Relaxed structures from a DFT study of Mn on Al's site at the Al core of the 30° Shockley partial in AlAs (F-43m)

They can include metastable forms and reference structures, such as a clean host or a free molecule. Learned potentials proposed many of the starting structures, and made any amorphous part.

The defect in the dipole's cell (Al287As288Mn, net moment 4 μB), relaxed in r2SCAN:
576
Lattice="21.4726 -19.6914 0.9582 20.3661 19.6914 -0.876 0 0 16.0645" pbc="T T T"
As 12.513 9.419 -0.376
Al 14.851 10.23 -0.256
Al 28.769 10.236 -0.314
As 17.218 6.143 -0.203
As 24.187 6.131 -0.17
Al 26.5 6.945 -0.225
Al 19.543 6.953 -0.17
As 19.513 9.41 -0.188
As 26.465 9.403 -0.234
Al 21.834 10.224 -0.182
As 14.876 12.692 -0.235
As 21.834 12.683 -0.151
Al 17.208 13.51 -0.161
Al 24.148 13.499 -0.18
As 21.947 2.856 -0.085
Al 17.287 3.688 -0.135
Al 24.259 3.674 -0.107
As 17.274 15.97 -0.077
As 24.17 15.958 -0.107
Al 19.607 16.806 -0.052
Al 15.239 0.418 0.04
Al 22.071 0.4 0.039
As 12.994 -0.46 0.125
Al 26.917 -2.865 0.239
Al 13.015 -2.923 0.279
As 29.343 -6.954 0.387
As 31.702 -3.595 0.386
Al 10.743 -6.308 0.462
Al 31.671 -6.078 0.478
As 10.778 -3.896 0.467
As 8.401 -7.013 0.59
Al 6.102 -2.9 0.706
Al 34.08 -2.829 0.792
As 6.151 -0.427 0.846
Al 3.911 0.445 0.951
As 34.299 -0.41 1.117
As 41.287 -0.423 1.053
Al 38.988 0.41 1.11
As 4.237 2.887 1.2
Al 6.597 3.687 1.268
As 6.654 6.147 1.371
Al 34.566 3.777 1.46
As 34.604 6.223 1.502
Al 9 6.935 1.554
Al 11.346 10.264 1.61
As 11.441 2.82 1.664
As 32.281 3.049 1.678
As 13.707 6.14 1.71
Al 29.956 7.01 1.659
As 29.938 9.457 1.676
As 9.598 -0.614 1.753
Al 13.765 3.681 1.786
Al 27.722 3.684 1.841
As 20.708 6.134 1.846
As 27.664 6.145 1.777
Al 23.026 6.947 1.837
Al 16.04 6.956 1.792
As 16.022 9.415 1.766
As 22.993 9.405 1.822
Al 18.351 10.229 1.818
Al 25.308 10.217 1.782
As 18.364 12.69 1.849
As 25.299 12.674 1.811
As 18.459 2.862 1.896
As 25.42 2.857 1.906
Al 20.778 3.677 1.91
Al 20.687 13.509 1.867
As 20.74 15.969 1.949
Al 23.059 16.803 1.929
As 23.257 -0.422 2.048
Al 25.564 0.4 2.023
As 16.305 -0.414 2.103
As 30.099 -0.45 2.073
Al 11.787 0.405 2.053
Al 18.609 0.41 2.059
As 18.768 -16.817 2.192
Al 21.079 -15.986 2.158
As 21.146 -13.526 2.24
As 21.081 -3.69 2.183
Al 16.439 -2.871 2.21
Al 23.399 -2.876 2.189
Mn 32.276 0.63 2.152
Al 16.541 -12.675 2.298
Al 23.467 -12.709 2.251
As 16.538 -10.222 2.327
As 23.49 -10.249 2.281
Al 18.85 -9.415 2.282
Al 25.817 -9.436 2.326
As 18.825 -6.958 2.267
As 25.807 -6.978 2.3
Al 14.181 -6.165 2.348
Al 21.141 -6.146 2.251
As 14.14 -3.705 2.306
As 28.095 -3.707 2.284
Al 30.421 -2.853 2.332
Al 28.134 -6.16 2.371
Al 9.564 -3.016 2.393
As 30.495 -10.28 2.47
Al 11.894 -9.45 2.461
As 11.88 -7.001 2.493
As 32.837 -6.95 2.516
Al 7.24 -6.206 2.61
Al 35.181 -6.163 2.723
As 7.254 -3.755 2.664
Al 7.501 0.416 2.733
As 35.237 -3.705 2.801
Al 37.588 -2.886 2.894
As 2.844 -0.423 2.968
Al 0.553 0.419 3.023
As 37.816 -0.43 3.094
Al 35.518 0.391 3.12
As 7.82 2.825 3.262
As 35.684 2.865 3.42
Al 33.431 6.998 3.529
Al 10.19 3.593 3.605
As 10.183 6.076 3.591
As 12.513 9.416 3.642
Al 31.129 3.834 3.668
As 31.098 6.267 3.669
Al 12.512 6.941 3.696
Al 28.779 10.246 3.699
As 14.945 2.858 3.834
As 28.875 2.867 3.846
As 17.213 6.134 3.814
As 24.192 6.135 3.844
Al 19.54 6.949 3.848
Al 26.502 6.958 3.788
As 19.516 9.408 3.828
As 26.471 9.416 3.781
Al 14.848 10.235 3.763
Al 21.838 10.226 3.834
As 14.868 12.7 3.785
Al 24.164 13.508 3.835
As 21.948 2.857 3.928
Al 17.278 3.676 3.886
Al 24.256 3.677 3.905
As 21.847 12.687 3.864
Al 17.201 13.512 3.858
As 17.257 15.973 3.945
As 24.219 15.974 3.907
Al 22.094 0.402 4.045
Al 28.944 0.392 4.026
Al 19.588 16.803 3.968
As 19.795 -0.419 4.059
As 26.656 -0.429 4.079
Al 15.085 0.41 4.078
As 22.225 -16.811 4.162
Al 17.615 -15.988 4.216
Al 24.554 -15.983 4.174
As 17.607 -3.695 4.214
As 24.571 -3.701 4.221
Al 19.914 -2.874 4.183
As 12.747 -0.427 4.189
As 17.674 -13.524 4.292
As 24.627 -13.524 4.262
Al 19.987 -12.704 4.257
Al 26.96 -12.71 4.329
As 20.002 -10.242 4.288
As 26.994 -10.246 4.347
Al 15.375 -9.427 4.347
Al 22.322 -9.427 4.286
As 15.354 -6.973 4.34
As 22.304 -6.969 4.268
Al 17.662 -6.151 4.277
Al 24.628 -6.158 4.294
Al 12.957 -2.882 4.299
Al 26.894 -2.877 4.256
As 13.069 -10.251 4.437
As 29.339 -6.956 4.404
As 31.692 -3.612 4.398
Al 29.329 -9.43 4.455
Al 10.689 -6.148 4.486
Al 31.67 -6.095 4.496
As 10.645 -3.657 4.498
As 8.394 -6.992 4.606
Al 6.175 -2.899 4.718
Al 34.059 -2.848 4.793
As 6.438 -0.433 4.812
Al 4.097 0.413 4.937
Al 32.147 0.688 4.908
As 34.328 -0.405 5.133
As 41.208 -0.423 5.082
Al 38.911 0.416 5.142
As 4.269 2.87 5.208
Al 6.616 3.677 5.268
Al 34.568 3.749 5.449
As 6.664 6.14 5.376
As 34.588 6.198 5.519
As 32.265 3.01 5.648
Al 9.005 6.935 5.564
Al 11.347 10.265 5.627
As 11.398 2.79 5.705
As 13.696 6.121 5.731
Al 29.946 7.022 5.692
As 29.934 9.465 5.699
Al 13.742 3.656 5.812
Al 27.704 3.694 5.835
As 27.655 6.152 5.794
Al 16.032 6.946 5.807
As 16.02 9.408 5.778
As 22.993 9.402 5.839
Al 18.349 10.225 5.832
Al 25.307 10.213 5.8
As 25.294 12.668 5.833
As 18.465 2.861 5.91
As 25.406 2.859 5.923
Al 20.782 3.676 5.927
As 20.71 6.132 5.862
Al 23.028 6.945 5.853
As 18.367 12.686 5.86
Al 20.69 13.508 5.878
Al 23.065 16.808 5.929
As 30.223 -0.379 6.016
Al 18.624 0.408 6.043
As 20.746 15.969 5.953
As 16.326 -0.421 6.056
As 23.218 -0.428 6.083
Al 25.51 0.401 6.065
As 18.749 -16.814 6.213
Al 21.067 -15.984 6.179
As 21.073 -3.695 6.207
Al 16.439 -2.877 6.21
Al 23.389 -2.881 6.211
As 21.14 -13.524 6.258
Al 16.53 -12.689 6.314
Al 23.462 -12.7 6.269
As 16.53 -10.233 6.349
As 23.491 -10.24 6.297
Al 18.844 -9.422 6.301
Al 25.82 -9.427 6.345
As 18.819 -6.964 6.289
As 25.816 -6.965 6.317
Al 14.184 -6.171 6.348
Al 21.135 -6.152 6.271
As 14.141 -3.713 6.284
As 28.114 -3.676 6.297
Al 30.443 -2.816 6.337
Al 11.659 0.391 6.272
Al 11.893 -9.455 6.444
As 11.882 -7.008 6.44
Al 28.146 -6.14 6.388
As 30.498 -10.28 6.484
As 32.836 -6.949 6.536
Al 7.235 -6.218 6.639
Al 9.537 -3.012 6.631
Al 35.174 -6.144 6.74
As 7.232 -3.771 6.718
As 35.214 -3.674 6.828
Al 37.57 -2.873 6.915
As 2.87 -0.416 6.91
Al 0.57 0.42 6.987
Al 7.371 0.441 6.954
As 37.718 -0.41 7.13
Al 35.405 0.448 7.23
As 9.543 -0.605 7.253
As 7.783 2.86 7.3
As 35.652 2.897 7.453
Al 33.425 7.001 7.547
Al 10.168 3.611 7.635
As 10.175 6.089 7.61
Al 31.111 3.757 7.679
As 31.11 6.209 7.67
Al 12.51 6.945 7.712
As 12.514 9.419 7.658
Al 28.768 10.237 7.721
As 14.968 2.86 7.847
As 28.844 2.887 7.849
As 17.219 6.141 7.829
Al 26.497 6.947 7.812
As 19.515 9.409 7.844
As 26.464 9.404 7.801
Al 14.85 10.236 7.773
As 14.873 12.702 7.79
Al 17.289 3.687 7.899
Al 24.256 3.675 7.93
As 24.186 6.131 7.865
Al 19.544 6.952 7.863
Al 21.836 10.222 7.85
As 21.836 12.681 7.881
Al 17.208 13.515 7.867
Al 24.149 13.497 7.852
As 17.271 15.976 7.946
As 24.172 15.957 7.925
Al 29.005 0.439 7.973
As 21.945 2.855 7.95
Al 19.605 16.808 7.975
As 19.755 -0.417 8.088
As 26.712 -0.416 8.06
Al 15.241 0.417 8.074
Al 22.063 0.399 8.078
As 22.232 -16.812 8.168
Al 17.601 -15.988 8.237
Al 24.562 -15.984 8.177
As 17.589 -3.691 8.233
As 24.58 -3.694 8.235
Al 19.9 -2.873 8.202
As 12.996 -0.46 8.158
As 17.667 -13.525 8.309
As 24.63 -13.525 8.269
Al 19.982 -12.705 8.274
Al 26.966 -12.719 8.338
As 20.003 -10.244 8.304
Al 22.323 -9.427 8.303
As 22.309 -6.968 8.284
Al 24.633 -6.152 8.31
Al 17.65 -6.149 8.295
Al 13.016 -2.924 8.312
Al 26.903 -2.867 8.27
As 26.996 -10.252 8.361
Al 15.362 -9.425 8.365
As 15.337 -6.967 8.359
As 29.339 -6.955 8.421
As 31.687 -3.602 8.415
As 13.048 -10.233 8.453
Al 29.33 -9.431 8.469
Al 10.744 -6.309 8.495
Al 31.668 -6.087 8.511
As 10.779 -3.897 8.5
As 8.401 -7.013 8.624
Al 6.103 -2.901 8.738
Al 34.043 -2.814 8.842
As 6.153 -0.427 8.876
Al 3.914 0.445 8.979
As 41.261 -0.418 9.073
Al 38.953 0.413 9.123
As 34.193 -0.367 9.217
As 4.24 2.888 9.232
Al 6.599 3.688 9.301
As 6.656 6.148 9.404
Al 34.54 3.751 9.498
As 34.584 6.2 9.537
Al 9.001 6.936 9.587
Al 11.347 10.267 9.643
As 11.442 2.82 9.697
As 32.234 3.019 9.677
As 13.708 6.14 9.742
Al 29.956 7.004 9.695
As 29.939 9.451 9.709
As 9.598 -0.614 9.786
Al 13.765 3.681 9.818
As 27.663 6.143 9.813
Al 16.04 6.956 9.822
As 16.023 9.416 9.792
Al 18.351 10.231 9.848
Al 25.308 10.217 9.818
As 25.299 12.674 9.845
As 18.46 2.862 9.931
As 25.421 2.857 9.943
Al 20.779 3.676 9.947
Al 27.724 3.683 9.884
As 20.709 6.133 9.88
Al 23.027 6.947 9.873
As 22.993 9.405 9.856
As 18.364 12.691 9.877
Al 20.688 13.51 9.897
As 30.074 -0.431 9.994
As 20.74 15.971 9.976
Al 23.059 16.804 9.958
As 16.306 -0.415 10.138
As 23.255 -0.423 10.088
Al 11.787 0.405 10.086
Al 18.61 0.409 10.096
Al 25.561 0.4 10.067
As 18.755 -16.817 10.221
Al 21.072 -15.987 10.188
As 21.079 -3.692 10.217
Al 16.438 -2.872 10.244
Al 23.397 -2.877 10.225
As 21.142 -13.527 10.271
Al 16.526 -12.69 10.332
Al 23.465 -12.708 10.282
As 23.49 -10.247 10.313
Al 18.844 -9.422 10.315
As 18.821 -6.964 10.299
As 25.81 -6.972 10.332
Al 21.138 -6.149 10.284
As 14.14 -3.707 10.339
As 28.096 -3.693 10.316
Al 32.211 0.666 10.347
As 16.53 -10.234 10.359
Al 25.818 -9.432 10.358
Al 14.18 -6.166 10.38
Al 28.139 -6.15 10.405
Al 9.564 -3.015 10.426
Al 30.419 -2.836 10.355
As 30.497 -10.277 10.502
Al 11.894 -9.454 10.493
As 11.88 -7.004 10.526
As 32.839 -6.946 10.549
Al 7.239 -6.206 10.643
Al 35.184 -6.156 10.75
As 7.254 -3.754 10.697
As 35.24 -3.695 10.827
Al 7.502 0.416 10.764
Al 37.594 -2.883 10.923
As 2.843 -0.422 10.991
Al 0.551 0.421 11.039
As 37.819 -0.428 11.118
Al 35.518 0.378 11.204
As 7.821 2.825 11.294
As 35.667 2.858 11.461
Al 10.19 3.593 11.637
As 10.183 6.076 11.623
Al 33.434 6.996 11.57
Al 31.149 3.821 11.728
As 31.105 6.255 11.7
Al 12.512 6.942 11.728
As 12.513 9.417 11.674
Al 28.78 10.244 11.732
As 17.212 6.135 11.846
Al 26.506 6.955 11.826
As 26.472 9.413 11.816
Al 14.849 10.232 11.79
As 14.871 12.695 11.809
As 14.945 2.858 11.866
As 28.894 2.858 11.88
Al 17.277 3.677 11.918
Al 24.264 3.675 11.946
As 24.195 6.134 11.88
Al 19.539 6.951 11.88
As 19.515 9.41 11.859
Al 21.836 10.227 11.866
As 21.845 12.69 11.895
Al 17.203 13.511 11.887
Al 24.162 13.51 11.867
As 24.216 15.975 11.938
Al 29.004 0.381 12.049
As 21.954 2.857 11.964
As 17.263 15.97 11.972
Al 19.592 16.804 11.996
As 19.801 -0.418 12.097
As 26.698 -0.423 12.107
Al 15.084 0.41 12.111
Al 22.102 0.403 12.087
As 22.224 -16.81 12.188
Al 17.601 -15.992 12.247
Al 24.553 -15.981 12.203
As 17.609 -3.695 12.247
Al 19.916 -2.873 12.217
As 12.747 -0.428 12.222
As 17.669 -13.527 12.323
As 24.628 -13.522 12.293
Al 19.984 -12.705 12.288
As 20.001 -10.243 12.32
Al 22.322 -9.426 12.318
As 22.306 -6.967 12.3
Al 17.663 -6.152 12.31
Al 24.631 -6.154 12.327
As 24.577 -3.697 12.254
Al 12.957 -2.883 12.332
Al 26.901 -2.871 12.295
Al 26.961 -12.707 12.36
As 26.997 -10.242 12.379
Al 15.375 -9.428 12.381
As 15.354 -6.974 12.372
As 29.346 -6.947 12.436
As 31.708 -3.588 12.425
As 13.07 -10.253 12.47
Al 29.332 -9.424 12.486
Al 10.689 -6.149 12.518
Al 31.676 -6.077 12.525
As 10.645 -3.657 12.53
As 8.394 -6.994 12.638
Al 6.173 -2.898 12.75
Al 34.092 -2.85 12.844
As 6.435 -0.432 12.843
Al 32.298 0.668 12.945
Al 4.093 0.414 12.965
As 41.232 -0.424 13.103
Al 38.943 0.418 13.159
As 4.267 2.871 13.237
As 34.447 -0.443 13.254
Al 6.614 3.677 13.299
As 6.664 6.141 13.407
Al 34.577 3.754 13.503
As 34.597 6.204 13.557
Al 9.005 6.936 13.595
As 11.397 2.79 13.737
As 32.29 3 13.708
Al 29.953 7.015 13.725
As 29.937 9.46 13.729
Al 11.346 10.268 13.658
Al 13.741 3.656 13.844
As 13.695 6.121 13.762
As 27.664 6.142 13.827
Al 16.031 6.946 13.839
As 16.018 9.408 13.81
Al 25.306 10.214 13.832
As 18.465 2.863 13.942
Al 27.731 3.679 13.879
As 20.71 6.134 13.894
Al 23.028 6.946 13.885
As 22.991 9.403 13.871
Al 18.348 10.226 13.864
As 18.365 12.686 13.893
As 25.293 12.669 13.864
Al 20.688 13.509 13.911
As 30.3 -0.358 14.049
As 25.425 2.857 13.959
Al 20.782 3.677 13.958
As 20.745 15.971 13.986
Al 23.064 16.809 13.962
As 16.326 -0.42 14.088
As 23.25 -0.422 14.119
Al 18.624 0.409 14.076
Al 25.555 0.4 14.104
As 18.752 -16.812 14.238
Al 21.068 -15.982 14.206
As 21.079 -3.691 14.24
Al 16.439 -2.876 14.242
Al 23.397 -2.877 14.244
As 21.143 -13.522 14.287
Al 16.536 -12.685 14.349
Al 23.464 -12.698 14.299
As 23.494 -10.238 14.328
Al 18.847 -9.418 14.334
As 18.822 -6.961 14.321
As 25.822 -6.96 14.348
Al 21.139 -6.148 14.303
As 14.141 -3.713 14.316
As 28.13 -3.667 14.328
Al 11.657 0.391 14.304
As 16.534 -10.229 14.382
Al 25.823 -9.423 14.376
Al 14.185 -6.17 14.38
Al 28.153 -6.132 14.42
Al 30.462 -2.796 14.372
As 30.498 -10.279 14.515
Al 11.894 -9.454 14.476
As 11.883 -7.007 14.472
As 32.837 -6.945 14.566
Al 7.234 -6.218 14.67
Al 9.536 -3.012 14.663
Al 35.184 -6.167 14.772
As 7.231 -3.771 14.75
As 35.24 -3.713 14.858
Al 37.587 -2.88 14.949
As 2.873 -0.415 14.943
Al 0.575 0.421 15.02
Al 7.367 0.441 14.987
As 37.821 -0.424 15.163
As 9.54 -0.605 15.285
Al 35.534 0.429 15.281
As 7.781 2.86 15.331
As 35.682 2.893 15.491
As 10.174 6.088 15.642
Al 33.432 7.011 15.582
Al 10.166 3.611 15.667
Al 31.151 3.762 15.742
As 31.119 6.215 15.705
Al 12.508 6.944 15.744
As 14.967 2.86 15.878
As 28.88 2.88 15.896
Al 29.09 0.431 16.044
As 19.76 -0.415 16.116
As 26.77 -0.41 16.106
As 22.232 -16.81 16.198
Al 24.562 -15.984 16.208
Al 19.902 -2.87 16.233
Al 17.617 -15.982 16.271
As 17.679 -13.519 16.342
As 24.631 -13.525 16.3
Al 19.991 -12.7 16.306
As 20.008 -10.239 16.336
Al 22.327 -9.423 16.335
As 22.314 -6.963 16.316
Al 17.652 -6.146 16.327
Al 24.638 -6.148 16.341
As 17.591 -3.688 16.265
As 24.59 -3.689 16.267
Al 26.966 -12.718 16.369
As 26.997 -10.251 16.393
Al 15.366 -9.42 16.397
As 15.339 -6.963 16.391
As 13.051 -10.225 16.485
Al 29.331 -9.43 16.5
